Task: estimate the MACE-MPA-0+D3(BJ) (machine-learned potential) result for Al4CO3S (Cmc21).
Answer: mean atomic volume 13 Å³ per atom